Relaxed structures from a DFT study of Ga on Al's site near the interface of amorphous Al2O3 on amorphous In3GaZn2O8

They can include metastable forms and reference structures, such as a clean host or a free molecule. Learned potentials proposed many of the starting structures, and made any amorphous part.

A periodic cell (Al51Ga11In30O158Zn20, charge -1, net moment 1 μB), relaxed in HSE06:
270
Lattice="11 0 0 0 11 0 0 0 26.1985" pbc="T T T"
O 7.548 9.475 0.226
O 0.334 10.07 0.189
In 8.23 3.532 0.392
O 5.523 7.197 0.589
In 2.601 3.733 0.679
Zn 6.957 0.24 0.798
Zn 3.606 0.332 0.763
O 9.287 5.159 0.99
Ga 5.744 5.316 1.034
O 5.995 3.187 1.115
In 3.456 7.47 1.089
O 1.305 7.733 1.128
In 9.388 9.087 1.078
O 3.881 5.223 1.41
In 0.129 6.011 1.449
Zn 0.043 2.398 1.643
O 9.165 2.263 1.702
O 3.273 9.67 1.738
O 3.303 2.021 1.915
Zn 1.333 9.72 1.952
O 1.051 3.965 2.27
O 5.874 0.136 2.405
O 9.479 7.478 2.393
O 0.867 0.778 2.584
O 8.869 10.497 2.568
O 6.556 5.671 2.72
Zn 8.492 5.713 2.698
In 5.372 2.128 2.765
O 3.905 7.26 3.14
Zn 4.137 5.177 3.422
Ga 10.326 0.065 3.529
Ga 2.356 1.521 3.484
Zn 8.875 2.705 3.544
O 0.582 6.49 3.609
O 0.256 9.424 3.64
In 4.257 9.425 3.585
O 7.165 1.953 3.955
O 9.45 4.492 4.012
Ga 10.212 7.723 4.115
O 4.751 3.508 4.163
O 6.147 8.921 4.163
In 7.257 10.696 4.153
O 3.537 0.331 4.287
In 0.658 4.416 4.317
Zn 2.324 7.09 4.316
O 10.042 1.48 4.614
In 6.449 6.898 4.578
O 2.673 5.253 4.829
O 1.781 2.566 4.891
O 8.555 7.139 4.996
O 2.948 8.688 5.24
Zn 1.19 9.476 5.399
In 6.308 2.885 5.618
O 8.837 10.169 5.579
O 6.863 4.996 5.673
O 10.849 8.085 5.898
O 6.351 0.48 5.997
Zn 4.332 0.498 6.05
In 8.966 4.974 6.055
In 3.112 3.891 6.241
O 0.114 4.847 6.287
O 5.182 6.949 6.266
In 9.149 1.046 6.486
Zn 1.171 1.581 6.535
O 4.512 2.387 6.604
O 8.115 2.947 6.752
In 8.886 8.405 6.836
O 1.171 10.646 6.885
Zn 0.373 6.564 7.081
In 3.893 8.245 7.138
Zn 5.867 5.478 7.311
O 10.601 2.016 7.501
O 9.348 6.41 7.642
O 4.319 10.283 7.619
O 2.122 2.821 7.767
O 1.784 7.748 7.887
O 7.188 8.748 7.984
In 6.444 10.755 8.014
O 4.172 4.707 8.075
Ga 0.931 9.456 8.237
O 8.361 0.565 8.41
In 4.009 2.523 8.699
O 10.182 9.134 8.809
O 5.954 1.707 8.935
In 7.781 2.775 8.854
O 6.821 4.817 8.923
In 0.358 2.999 9.112
O 4.38 8.011 9.238
Zn 8.633 5.593 9.252
O 9.436 3.841 9.738
Zn 2.257 7.498 9.836
In 6.555 8.135 9.876
O 1.826 9.641 9.851
In 3.957 10.095 9.857
O 3.269 1.061 9.992
In 4.804 5.219 10.039
In 9.251 0.082 10.207
O 6.068 10.164 10.215
O 10.859 1.317 10.373
O 1.763 3.761 10.419
O 8.496 7.184 10.432
Ga 10.139 8.054 10.361
Zn 1.512 0.434 10.668
O 4.592 3.267 10.713
O 0.514 6.915 10.678
Zn 5.95 1.681 10.936
O 7.96 1.694 10.912
O 3.189 6.304 11.068
O 5.998 6.494 11.162
O 9.837 9.51 11.549
Ga 2.958 2.797 11.557
In 9.229 2.976 11.888
In 1.39 5.322 11.878
O 3.717 9.519 12.014
Zn 7.843 6.407 12.175
O 2.094 1.332 12.315
In 4.47 7.471 12.293
O 10.812 4.027 12.516
O 5.338 1.21 12.692
O 7.978 4.553 12.7
O 6.215 8.54 12.744
Zn 5.531 10.325 12.726
O 2.873 4.109 12.852
O 10.031 1.426 13.341
Ga 9.916 8.954 13.321
O 8.683 7.575 13.546
Ga 0.854 1.45 13.621
In 2.459 9.44 13.653
O 0.616 8.379 13.774
O 3.399 7.526 14.013
O 0.901 5.664 14.074
Ga 5.903 1.97 14.231
Al 10.977 4.211 14.243
O 5.636 3.826 14.266
Al 7.425 4.177 14.314
Zn 3.811 4.429 14.395
O 7.698 2.405 14.506
In 7.126 8.553 14.601
O 1.349 10.947 14.566
O 6.368 10.504 14.683
O 0.968 2.868 14.781
O 9.413 9.932 14.838
Al 0.745 7.094 14.987
In 9.167 1.086 15.234
O 9.539 4.43 15.277
O 7.289 5.635 15.408
O 3.077 9.385 15.726
Al 3.64 7.635 15.848
O 4.047 5.77 15.901
O 10.202 7.257 15.897
O 5.63 7.673 15.939
O 5.257 1.564 15.967
Al 8.963 5.98 16.017
O 1.929 6.902 16.246
Al 6.17 0.068 16.317
O 3.027 3.533 16.296
Al 9.763 8.968 16.318
Al 1.833 10.525 16.258
Al 5.754 5.855 16.412
Al 1.248 2.641 16.552
O 8.075 8.463 16.629
O 10.412 2.056 16.722
Al 2.388 5.205 16.698
O 7.853 0.403 16.805
O 2.088 1.135 16.875
O 0.293 9.729 16.929
Al 4.546 2.87 16.971
O 0.681 4.343 17.035
O 5.72 4.192 17.249
Al 9.783 3.642 17.279
O 5.503 9.846 17.394
Al 6.528 8.273 17.491
O 8.89 5.223 17.626
O 8.044 2.923 17.777
O 3.86 7.76 17.862
O 6.598 6.424 17.97
Al 7.257 4.475 18.119
O 2.592 10.266 18.223
Al 7.919 1.277 18.333
Al 4.085 9.414 18.332
O 2.552 5.325 18.449
O 4.196 2.046 18.465
Al 2.54 1.141 18.709
Al 0.832 9.648 18.664
O 1.435 2.598 18.753
Al 2.693 6.988 18.936
Al 1.087 4.403 19.047
O 6.465 0.656 19.146
O 10.211 3.537 19.121
O 1.315 8.031 19.155
O 6.798 8.566 19.243
O 10.143 9.138 19.258
O 9.319 0.933 19.358
O 0.043 5.8 19.439
O 0.779 0.246 19.528
Al 10.877 1.895 19.48
Al 7.19 6.836 19.693
O 7.463 4.776 19.87
Al 9.42 5.08 19.873
Al 10.642 7.48 19.891
Al 5.063 1.583 19.968
O 8.905 6.849 19.999
O 4.511 9.405 20.124
Al 9.466 10.402 20.245
Al 6.358 10.034 20.269
O 3.324 0.922 20.406
O 3.417 6.824 20.535
O 1.835 4.34 20.863
O 5.91 6.435 20.875
O 5.884 2.876 20.966
O 7.953 10.251 21.04
O 0.435 1.947 21.227
Al 6.108 4.677 21.315
Al 4.804 7.813 21.285
Al 0.938 0.237 21.436
O 5.55 0.408 21.362
O 2.05 9.859 21.524
Al 3.768 10.516 21.466
O 9.79 4.686 21.574
Al 2.916 5.535 21.618
O 0.106 7.489 21.606
O 10.393 10.459 21.718
O 6.142 8.84 21.944
Al 1.359 3.135 22.051
O 4.328 4.612 22.202
Al 6.486 1.715 22.295
Al 1.665 8.196 22.369
Al 0.06 5.804 22.466
O 3.596 8.313 22.568
Al 7.527 9.623 22.629
O 8.144 2.322 22.662
O 7.145 4.883 22.823
O 1.845 6.351 22.755
Al 8.793 4.145 22.938
O 2.729 2.46 23.006
O 0.601 4.115 23.255
O 3.955 10.954 23.265
O 0.996 0.46 23.402
O 8.946 8.943 23.441
Al 10.422 10.036 23.409
O 6.99 0.115 23.533
Al 4.119 3.433 23.511
O 5.558 2.412 23.674
O 9.761 5.929 23.711
O 0.714 8.844 23.841
Al 2.625 0.892 23.86
O 4.965 6.462 24.062
Al 8.539 1.559 24.239
Al 6.512 5.791 24.227
Al 4.097 7.925 24.199
Al 5.382 10.821 24.319
Al 9.201 7.419 24.384
O 9.816 0.358 24.54
O 9.281 3.38 24.568
O 7.507 7.155 24.808
O 5.34 9.121 24.789
Ga 0.066 3.897 24.977
O 3.993 3.392 25.293
O 2.772 8.054 25.331
Al 0.518 0.6 25.352
O 2.337 0.602 25.528
O 7.441 1.799 25.623
Al 5.66 2.569 25.579
O 6.583 4.666 25.587
Al 0.974 8.422 25.608
O 5.166 0.764 25.805
O 10.215 7.802 25.76
Al 6.501 8.239 25.802
O 0.456 2.302 25.898
O 1.104 4.999 25.994

A periodic cell (Al103Ga21In60O316Zn40), relaxed in HSE06:
540
Lattice="11 11 0 -11 11 0 0 0 26.1985" pbc="T T T"
O -3.46 9.462 0.245
O 7.539 9.467 0.246
O 0.331 10.067 0.202
O 0.328 21.058 0.21
In -2.754 3.517 0.386
In -2.759 14.519 0.401
O -5.468 7.182 0.612
O 5.531 7.187 0.613
In 2.597 3.73 0.681
In 2.583 14.747 0.659
Zn -4.073 11.221 0.798
Zn 6.928 11.228 0.801
Zn -7.399 11.327 0.769
Zn 3.596 11.336 0.768
O -1.719 5.148 1.012
Ga -5.257 5.298 1.045
O -1.752 16.16 1.028
Ga -5.254 16.306 1.047
In 3.462 7.462 1.093
O 1.313 7.729 1.142
In -1.616 9.087 1.083
O -5.002 14.186 1.135
O 5.99 14.19 1.135
In 3.464 18.462 1.096
O 1.312 18.708 1.137
In -1.618 20.087 1.083
O 3.881 5.215 1.424
In 0.119 6.019 1.444
O 3.872 16.218 1.416
In 0.104 17.005 1.419
Zn 0.048 2.4 1.644
Zn 0.059 13.404 1.614
O -1.827 2.252 1.71
O 3.275 9.672 1.746
O -1.814 13.251 1.71
O -7.728 9.664 1.751
O -7.691 13.016 1.926
O 3.303 13.029 1.919
Zn -9.667 9.709 1.955
Zn 1.336 9.713 1.951
O 1.057 3.958 2.284
O 1.055 14.963 2.273
O -1.525 7.476 2.402
O -5.133 11.122 2.429
O 5.866 11.126 2.43
O -1.531 18.481 2.403
O -2.133 10.488 2.585
O 8.866 10.489 2.588
O -10.129 11.778 2.591
O 0.871 11.785 2.577
O -4.451 5.664 2.743
Zn -2.515 5.707 2.708
Zn -2.524 16.718 2.728
In -5.629 13.12 2.774
In 5.365 13.124 2.773
O -4.464 16.668 2.754
O 3.914 7.262 3.147
O -7.084 7.255 3.15
Zn 4.141 5.168 3.426
Zn 4.126 16.166 3.421
Zn -2.124 2.701 3.545
Ga -0.665 11.076 3.51
Ga 10.332 11.069 3.522
Ga -8.643 12.521 3.487
Ga 2.355 12.528 3.48
Zn -2.116 13.699 3.544
O 0.582 6.491 3.616
In -6.735 9.428 3.585
O 0.257 9.43 3.64
In 4.265 9.433 3.579
O 0.578 17.488 3.608
O 0.258 20.424 3.643
O -1.55 4.486 4.023
O -3.83 12.95 3.956
O 7.164 12.953 3.956
O -1.553 15.484 4.027
Ga -0.79 7.724 4.116
Ga -0.789 18.721 4.113
O -4.856 8.921 4.191
O 6.141 8.926 4.196
In -3.737 10.691 4.159
In 7.263 10.694 4.159
O -6.253 14.497 4.179
O 4.743 14.504 4.179
In 0.661 4.42 4.318
Zn 2.328 7.089 4.305
O -7.469 11.327 4.297
O 3.53 11.335 4.291
In 0.656 15.422 4.313
Zn 2.321 18.088 4.299
O -0.962 1.471 4.62
In -4.556 6.894 4.579
In 6.441 6.9 4.588
O -0.957 12.467 4.62
O 2.68 5.254 4.838
O 2.672 16.254 4.837
O 1.782 2.565 4.895
O 1.778 13.568 4.888
O -2.45 7.135 5
O -2.451 18.134 4.999
O -8.055 8.683 5.234
O 2.946 8.689 5.235
Zn 1.189 9.478 5.393
Zn 1.19 20.474 5.396
O -2.176 10.164 5.599
O 8.829 10.166 5.596
In -4.685 13.879 5.619
In 6.314 13.881 5.62
O -4.133 4.991 5.679
O -4.135 15.991 5.683
O -0.157 8.089 5.896
O -0.158 19.086 5.895
O -4.646 11.484 5.998
Zn 4.335 11.5 6.047
O 6.355 11.486 5.998
In -2.031 4.971 6.057
Zn -6.665 11.499 6.05
In -2.032 15.968 6.061
In 3.119 3.876 6.232
In 3.118 14.875 6.228
O 0.117 4.851 6.287
O -5.825 6.933 6.261
O 5.171 6.933 6.266
O 0.116 15.849 6.286
Zn 1.168 1.583 6.535
In -1.844 12.038 6.49
In 9.157 12.041 6.492
Zn 1.165 12.584 6.529
O -6.478 13.385 6.613
O 4.521 13.386 6.61
O -2.885 2.942 6.755
In -2.115 8.397 6.836
O -2.885 13.939 6.755
In -2.113 19.398 6.836
O -9.837 10.648 6.878
O 1.163 10.649 6.877
Zn 0.377 6.568 7.07
In -7.104 8.242 7.122
In 3.894 8.247 7.123
Zn 0.377 17.565 7.07
Zn -5.137 5.467 7.31
Zn -5.138 16.465 7.313
O -0.401 2.036 7.494
O -0.401 13.033 7.493
O -1.65 6.404 7.64
O -6.676 10.273 7.602
O 4.324 10.277 7.602
O -1.651 17.404 7.641
O 2.128 2.816 7.763
O 2.129 13.814 7.758
O 1.787 7.753 7.868
O 1.788 18.752 7.867
O -3.817 8.731 7.971
O 7.183 8.733 7.968
In -4.552 10.746 8.004
In 6.448 10.749 8.004
O 4.171 4.704 8.079
O 4.171 15.705 8.075
Ga 0.934 9.46 8.229
Ga 0.934 20.458 8.229
O -2.633 11.548 8.405
O 8.367 11.549 8.407
In -6.991 13.52 8.704
In 4.009 13.522 8.701
O -0.815 9.13 8.793
O -0.815 20.128 8.79
O -4.179 4.816 8.919
O -5.041 12.704 8.933
O 5.96 12.707 8.932
In -3.221 13.767 8.853
In 7.78 13.769 8.853
O -4.179 15.813 8.921
In 0.365 2.995 9.117
In 0.366 13.994 9.113
O -6.619 8.006 9.216
O 4.379 8.011 9.216
Zn -2.365 5.585 9.251
Zn -2.366 16.583 9.251
O -1.567 3.83 9.721
O -1.567 14.829 9.717
Zn 2.256 7.505 9.82
O -9.166 9.629 9.839
O 1.835 9.632 9.838
Zn 2.255 18.503 9.819
In -4.445 8.131 9.865
In 6.554 8.132 9.862
In -7.03 10.077 9.851
In 3.97 10.081 9.852
In 4.797 5.211 10.043
O -7.706 12.034 9.972
O 3.294 12.039 9.974
In 4.798 16.213 10.04
O -4.921 10.157 10.174
O 6.08 10.159 10.172
In -1.733 11.088 10.199
In 9.266 11.089 10.201
O -0.108 1.289 10.335
Ga -0.867 8.055 10.345
O -0.109 12.29 10.335
Ga -0.867 19.054 10.344
O 1.784 3.772 10.401
O -2.51 7.189 10.41
O 1.787 14.77 10.396
O -2.512 18.189 10.408
O 0.506 6.914 10.641
O 0.505 17.912 10.639
Zn -9.452 11.432 10.664
Zn 1.546 11.432 10.664
O -6.411 14.26 10.712
O 4.592 14.262 10.709
Zn -5.054 12.646 10.931
Zn 5.946 12.65 10.93
O -3.035 12.678 10.892
O 7.966 12.68 10.894
O 3.187 6.317 11.052
O -5.013 6.506 11.136
O 5.986 6.509 11.133
O 3.188 17.317 11.05
O -1.178 9.514 11.524
O -1.178 20.513 11.523
Ga -8.041 13.827 11.574
Ga 2.962 13.823 11.57
In -1.8 2.977 11.892
In 1.387 5.337 11.858
In -1.8 13.976 11.887
In 1.39 16.334 11.853
O -7.285 9.529 12.014
O 3.715 9.532 12.013
Zn -3.161 6.415 12.16
Zn -3.163 17.415 12.158
In -6.536 7.477 12.291
In 4.464 7.48 12.289
O -8.901 12.354 12.305
O 2.099 12.353 12.304
O -0.172 14.999 12.442
O -0.174 4 12.451
O -3.054 4.555 12.638
O -3.058 15.553 12.628
O -4.794 8.54 12.731
O 6.206 8.541 12.73
O -5.654 12.218 12.695
O 5.346 12.22 12.694
Zn -5.494 10.33 12.801
Zn 5.507 10.331 12.8
O 2.887 15.144 12.848
O 2.885 4.148 12.851
O -0.976 1.416 13.312
Ga -1.097 8.975 13.31
O -0.978 12.415 13.31
Ga -1.097 19.973 13.308
O -2.324 7.593 13.514
O -2.325 18.592 13.512
Ga 0.844 1.459 13.604
Ga 0.843 12.458 13.601
O 0.606 8.397 13.747
In -8.548 9.444 13.657
In 2.453 9.448 13.658
O 0.606 19.394 13.745
O 0.857 5.687 14.009
O 3.396 7.53 14.008
O 0.86 16.686 14.004
O 3.393 18.525 14.008
Al -0.052 4.224 14.177
Ga -5.099 13.034 14.216
Ga 5.9 13.033 14.216
Al -0.055 15.226 14.167
Al -3.496 4.211 14.307
O -5.329 14.878 14.257
O 5.669 14.877 14.26
Al -3.492 15.213 14.302
Zn 3.842 4.473 14.386
Zn 3.837 15.47 14.387
O -3.294 13.415 14.465
O 7.705 13.414 14.467
In -3.891 8.518 14.602
In 7.109 8.517 14.602
O -9.649 10.965 14.559
O 1.351 10.968 14.561
O -4.652 10.466 14.687
O 6.348 10.466 14.687
O 0.935 13.894 14.745
O 0.939 2.892 14.751
O -1.588 9.944 14.83
O 9.412 9.943 14.828
Al 0.728 7.101 14.956
Al 0.729 18.098 14.953
O -1.554 4.483 15.086
O -1.56 15.49 15.062
In -1.855 12.089 15.215
In 9.146 12.088 15.217
O -3.728 5.691 15.379
O -3.731 16.695 15.373
O -7.95 9.379 15.724
O 3.052 9.385 15.725
O 4.041 5.775 15.912
O -0.811 7.264 15.87
Al -7.377 7.632 15.854
Al 3.626 7.636 15.855
O -5.75 12.577 15.94
O 5.247 12.575 15.94
O 4.038 16.772 15.914
O -0.811 18.262 15.865
Al -2.04 5.974 15.974
O -5.391 7.681 15.95
O 5.611 7.683 15.953
Al -2.041 16.973 15.964
O 1.909 6.884 16.213
O 1.906 17.88 16.215
O 3.009 3.535 16.29
Al -1.248 8.973 16.31
Al -9.184 10.533 16.262
Al 1.816 10.535 16.264
Al -4.852 11.07 16.305
Al 6.148 11.07 16.305
O 3.005 14.533 16.288
Al -1.247 19.971 16.307
Al -5.247 5.859 16.406
Al 5.756 5.861 16.406
Al 1.223 2.651 16.515
Al 1.217 13.653 16.508
O -2.936 8.482 16.624
O 8.065 8.483 16.625
O -0.616 2.073 16.691
Al 2.371 5.202 16.699
O -0.62 13.077 16.687
Al 2.368 16.198 16.704
O -3.171 11.416 16.795
O 7.828 11.416 16.794
O 0.278 9.733 16.933
O -8.946 12.149 16.877
O 2.043 12.151 16.884
O 0.278 20.732 16.931
O 0.644 4.331 17.037
Al -6.461 13.877 16.961
Al 4.534 13.874 16.961
O 0.642 15.328 17.039
O -5.273 15.192 17.234
O 5.723 15.19 17.235
Al -1.228 3.601 17.375
O -5.514 9.854 17.397
O 5.49 9.855 17.4
Al -1.229 14.599 17.386
Al -4.479 8.283 17.492
Al 6.525 8.283 17.495
O -2.116 16.182 17.548
O -2.115 5.185 17.561
O -2.965 13.908 17.828
O 8.035 13.909 17.821
O -7.167 7.762 17.865
O 3.835 7.766 17.862
O -4.395 6.421 17.968
O -4.391 17.421 17.971
Al -3.746 4.474 18.117
Al -3.743 15.477 18.119
O -8.422 10.274 18.218
O 2.578 10.275 18.218
Al -6.93 9.416 18.339
Al 4.072 9.418 18.339
Al -3.092 12.253 18.344
Al 7.907 12.254 18.343
O 2.531 5.325 18.449
O -6.804 13.049 18.457
O 4.19 13.045 18.455
O 2.529 16.321 18.456
Al 0.821 9.644 18.671
Al -8.464 12.15 18.707
Al 2.528 12.15 18.714
Al 0.82 20.642 18.669
O 1.418 2.592 18.788
O 1.419 13.596 18.806
Al 2.687 6.984 18.948
Al 2.684 17.982 18.951
Al 1.088 4.394 19.074
Al 1.083 15.394 19.082
O -0.805 3.52 19.174
O 1.308 8.025 19.162
O -4.21 8.564 19.247
O 6.795 8.563 19.25
O -4.543 11.64 19.16
O 6.457 11.641 19.162
O -0.807 14.521 19.181
O 1.308 19.025 19.162
O -0.863 9.125 19.269
O -0.863 20.122 19.272
O -1.682 11.916 19.364
O 9.317 11.915 19.361
O 0.023 16.784 19.449
Al -0.124 1.877 19.526
O 0.029 5.782 19.458
Al -0.124 12.879 19.537
O -10.231 11.228 19.556
O 0.772 11.232 19.559
Al -3.814 6.835 19.693
Al -3.809 17.834 19.698
O -3.532 4.777 19.87
Al -1.588 5.073 19.93
Al -0.36 7.47 19.903
O -3.521 15.777 19.873
Al -1.584 16.072 19.946
Al -0.357 18.469 19.909
O -2.099 6.841 20.011
Al -5.938 12.583 19.969
Al 5.056 12.577 19.965
O -2.096 17.84 20.03
O -6.498 9.4 20.133
O 4.507 9.4 20.132
Al -4.648 10.029 20.279
Al 6.355 10.029 20.281
Al -1.537 10.387 20.258
Al 9.465 10.387 20.257
O -7.671 11.922 20.4
O 3.331 11.915 20.402
O 3.417 6.812 20.542
O 3.404 17.813 20.549
O 1.841 4.332 20.879
O -5.096 6.431 20.876
O 5.911 6.428 20.883
O 1.811 15.345 20.905
O -5.11 13.875 20.973
O 5.878 13.877 20.965
O -3.052 10.241 21.052
O 7.951 10.244 21.054
O 0.432 1.929 21.264
Al -6.204 7.809 21.29
Al 4.802 7.808 21.29
O 0.425 12.931 21.274
Al -4.888 15.674 21.331
Al 6.102 15.677 21.321
O -5.454 11.41 21.376
O 5.548 11.407 21.379
O 2.054 9.853 21.546
Al -7.228 10.526 21.471
Al 3.769 10.515 21.474
Al -10.068 11.216 21.457
Al 0.931 11.219 21.465
O -1.214 4.674 21.616
Al 2.92 5.529 21.636
O 0.109 7.475 21.618
O -8.941 9.855 21.552
O -1.188 15.666 21.626
Al 2.913 16.531 21.645
O 0.126 18.461 21.622
O -0.614 10.439 21.736
O 10.388 10.437 21.736
O -4.868 8.836 21.954
O 6.138 8.836 21.955
Al 1.369 3.123 22.067
Al 1.345 14.128 22.091
O 4.331 4.605 22.223
O 4.329 15.608 22.215
Al -4.514 12.715 22.305
Al 6.473 12.721 22.291
Al 1.666 8.186 22.382
Al 1.672 19.181 22.391
Al 0.067 5.795 22.498
Al 0.078 16.783 22.516
O -7.408 8.283 22.585
O 3.597 8.298 22.578
Al -3.477 9.611 22.64
Al 7.53 9.608 22.64
O -2.856 13.324 22.694
O 8.135 13.303 22.674
O -3.857 4.87 22.831
O 1.851 6.345 22.774
O -3.848 15.879 22.84
O 1.85 17.329 22.804
Al -2.222 4.104 22.954
O -8.268 13.436 23.02
O 2.732 13.445 23.015
Al -2.2 15.138 22.984
O 0.623 4.108 23.271
O -7.044 10.939 23.28
O 3.956 10.944 23.282
O 0.602 15.07 23.335
Al -0.59 10.012 23.425
O -10.014 11.438 23.431
O 0.995 11.441 23.427
Al -0.58 21.019 23.428
O -2.065 8.924 23.459
O -4.005 11.107 23.549
Al -6.884 14.419 23.525
Al 4.117 14.425 23.518
O -2.056 19.924 23.458
O 7.007 11.104 23.561
O -5.441 13.404 23.69
O 5.557 13.403 23.686
O -1.232 16.91 23.749
O -1.212 5.92 23.755
O 0.707 8.828 23.856
Al -8.379 11.869 23.875
Al 2.625 11.882 23.874
O 0.71 19.825 23.86
O -6.032 6.446 24.099
O 4.964 6.455 24.095
Al -4.484 5.774 24.24
Al -6.9 7.912 24.213
Al 4.098 7.921 24.208
Al 8.499 12.499 24.243
Al -4.489 16.781 24.243
Al -5.617 10.811 24.33
Al 5.384 10.816 24.332
Al -2.467 12.537 24.255
Al -1.795 7.405 24.406
Al -1.798 18.404 24.404
O -1.722 3.361 24.58
O -1.194 11.335 24.554
O 9.805 11.335 24.563
O -1.678 14.375 24.604
O -3.488 7.133 24.831
O -5.657 9.109 24.805
O 5.342 9.115 24.805
O -3.491 18.141 24.83
Ga 0.06 3.893 24.98
Al 0.059 14.83 24.97
O 2.775 8.056 25.346
Al 0.511 11.595 25.348
O -7.008 14.382 25.309
O 3.99 14.392 25.302
O 2.777 19.049 25.349
Al 0.511 0.593 25.362
O -8.668 11.586 25.546
O 2.329 11.615 25.547
O -4.417 4.64 25.595
Al 0.976 8.416 25.619
O -3.559 12.794 25.641
O 7.432 12.788 25.644
Al -5.335 13.572 25.591
Al 5.66 13.575 25.592
O -4.419 15.647 25.599
Al 0.976 19.41 25.622
O -0.783 7.793 25.787
Al -4.498 8.22 25.813
Al 6.5 8.226 25.814
O -5.829 11.755 25.823
O 5.163 11.761 25.821
O -0.783 18.783 25.786
O 0.463 2.299 25.905
O 0.427 13.31 25.852
O 1.096 4.993 26.009
O 1.01 15.919 25.98
